Calculated properties

[hybrid DFT (HSE06)] Cu4SnGeS6 [Cm, No. 8], biaxially strained by +2% in the (100) plane: energy relative to the unstrained cell = 6.702 meV/atom, mean in-plane stress, positive in tension = 2.689 GPa
[DFT-PBEsol] KTO [Pm-3m, No. 221], +2.4% [001] uniaxial strain, lateral dimensions fixed: energy relative to the unstrained cell = 9.474 meV/atom, uniaxial stress, positive in tension = 9.572 GPa
[DFT (r2SCAN)] L12 Ag3In, shear strain of +5.4% between the [110] and [001] directions (remark: doubtful): energy relative to the unstrained cell = 3.349 meV/atom
[DFT-PBEsol] PtN2 [Pa-3], +0.75% uniaxial strain along [001]: energy relative to the unstrained cell = 1.191 meV/atom, uniaxial stress, positive in tension = 5.466 GPa
[PBEsol+D3] w-aluminum nitride, shear strain of +1.5% between the [1-100] and [11-20] directions: energy relative to the unstrained cell = 0.880 meV/atom, shear stress = 1.820 GPa
[MACE-MPA-0 (machine-learned potential)] tetragonal scheelite BVO [I4_1/a, No. 88], under uniaxial strain of +2% in the [001] direction: energy relative to the unstrained cell = 1.850 meV/atom, uniaxial stress, positive in tension = 2.161 GPa
[MACE-MPA-0 (machine-learned potential)] Ga3B4P7 [I-4m2, No. 119], -3% biaxial strain parallel to (100), zero out-of-plane strain: energy relative to the unstrained cell = 23.33 meV/atom, mean in-plane stress, positive in tension = -8.942 GPa
[DFT (r2SCAN)] K2NaH2F [Cm], -2.4% biaxial strain in the (001) plane: energy relative to the unstrained cell = 3.408 meV/atom, mean in-plane stress, positive in tension = -1.273 GPa
[DFT (r2SCAN)] InBiO4 [Cmmm, No. 65], biaxially strained by +1.5% in the (001) plane: energy relative to the unstrained cell = 4.270 meV/atom, mean in-plane stress, positive in tension = 3.356 GPa
[vdW-DF-C09] half-Heusler TiPdGe, biaxially strained by -0.75% in the (110) plane: energy relative to the unstrained cell = 1.448 meV/atom, mean in-plane stress, positive in tension = -1.920 GPa
[DFT (r2SCAN)] AuCu I, -2.4% [001] uniaxial strain, lateral dimensions fixed (remark: doubtful: the k-mesh, or the interpolation on it, may be too coarse): energy relative to the unstrained cell = 5.589 meV/atom, uniaxial stress, positive in tension = -4.525 GPa
[r2SCAN+SOC] Al2In2PAsSb2 [Cm, No. 8], -1.5% [100] uniaxial strain, lateral dimensions fixed: energy relative to the unstrained cell = 2.288 meV/atom, uniaxial stress, positive in tension = -1.765 GPa
[PET-OMat-S (machine-learned potential)] Ba2IrZnO6 [Fm-3m, No. 225], biaxially strained by -2% in the (001) plane (remark: not the ground state): energy relative to the unstrained cell = 5.944 meV/atom, mean in-plane stress, positive in tension = -3.587 GPa
[DFT (LDA)] CdZnSeTe [R3m, No. 160], biaxially strained by +0.8% in the (10-10) plane: energy relative to the unstrained cell = 0.882 meV/atom, mean in-plane stress, positive in tension = 0.642 GPa
[GFN1-xTB (tight binding)] ordered Sn0.5Ge0.25Si0.25 [P3m1, No. 156], biaxially strained by -0.75% in the (11-20) plane (remark: doubtful: this method may have relaxed the cell to another structure than the given one): energy relative to the unstrained cell = -3.083 meV/atom, mean in-plane stress, positive in tension = 0.847 GPa
[PET-OMat-S (machine-learned potential)] Y6AlGaN2 [Fm-3m, No. 225], shear strain of +6.75% between the [110] and [001] directions: energy relative to the unstrained cell = 19.54 meV/atom, shear stress = 4.285 GPa
[rev-vdW-DF2] Mg2CdZnO4 [I-42m], +1.6% biaxial strain in the (001) plane: energy relative to the unstrained cell = 1.509 meV/atom, mean in-plane stress, positive in tension = 1.157 GPa
[vdW-DF3-opt2] Ba2ReH7 [Cm, No. 8], biaxially strained by +0.8% in the (001) plane: energy relative to the unstrained cell = 0.384 meV/atom, mean in-plane stress, positive in tension = 0.605 GPa
[DFT (r2SCAN)] CsLi2BiBr6 [R-3, No. 148], biaxially strained by -0.5% in the (10-10) plane: energy relative to the unstrained cell = 0.145 meV/atom, mean in-plane stress, positive in tension = -0.128 GPa
[DFT (r2SCAN)] SnSi3Ge6 [Cm], +2.25% shear strain between [010] and [100]: energy relative to the unstrained cell = 1.564 meV/atom, shear stress = 0.967 GPa
[N12] CdSnPAs [I2_12_12_1, No. 24], +2% biaxial strain parallel to (100), zero out-of-plane strain: energy relative to the unstrained cell = 7.578 meV/atom, mean in-plane stress, positive in tension = 2.364 GPa
[DFT-PBEsol] SrW2O6 [C2/m], -1.5% biaxial strain in the (001) plane: energy relative to the unstrained cell = 5.709 meV/atom, mean in-plane stress, positive in tension = -4.471 GPa
[rVV10] Hf2SnS2Se4 [P3m1, No. 156], under uniaxial strain of -2% in the [11-20] direction: energy relative to the unstrained cell = 3.470 meV/atom, uniaxial stress, positive in tension = -2.245 GPa
[DFT-PBEsol] L10 PtMn, under uniaxial strain of -1.6% in the [001] direction: energy relative to the unstrained cell = 1.779 meV/atom, uniaxial stress, positive in tension = -2.673 GPa
[MACE-MPA-0 (machine-learned potential)] In5AlAs2Sb4 [P3m1, No. 156], +2% biaxial strain parallel to (0001), zero out-of-plane strain: energy relative to the unstrained cell = 8.200 meV/atom, mean in-plane stress, positive in tension = 1.924 GPa
[DFT (r2SCAN)] TaIrSi [F-43m, No. 216], under uniaxial strain of -3% in the [111] direction: energy relative to the unstrained cell = 15.27 meV/atom, uniaxial stress, positive in tension = -9.439 GPa
[TM] Ga5PAs4 [I-4m2], +0.8% biaxial strain in the (001) plane (remark: doubtful: the cell may not be fully relaxed): energy relative to the unstrained cell = 1.087 meV/atom, mean in-plane stress, positive in tension = 0.992 GPa
[r2SCAN+D4] Al3P2As [I-4m2, No. 119], biaxially strained by +1% in the (001) plane: energy relative to the unstrained cell = 1.731 meV/atom, mean in-plane stress, positive in tension = 1.300 GPa
[PET-OMat-S (machine-learned potential)] Cs2WO2S2 [C2/c, No. 15], -2.25% biaxial strain parallel to (001), zero out-of-plane strain: energy relative to the unstrained cell = 3.304 meV/atom, mean in-plane stress, positive in tension = -0.796 GPa
[PET-MAD-S 1.6 (machine-learned potential)] TiWPtAl3 [Amm2], -3% uniaxial strain along [010]: energy relative to the unstrained cell = 4.686 meV/atom, uniaxial stress, positive in tension = -3.310 GPa
[r2SCAN+D3(BJ)] Zr2SnS2Se4 [P3m1, No. 156], +2.4% [11-20] uniaxial strain, lateral dimensions fixed: energy relative to the unstrained cell = 5.251 meV/atom, uniaxial stress, positive in tension = 2.754 GPa
[PET-OMat-S (machine-learned potential)] CsLiZnF6 [P312, No. 149], shear strain of +4.5% between the [11-20] and [1-100] directions: energy relative to the unstrained cell = 1.115 meV/atom, shear stress = 0.437 GPa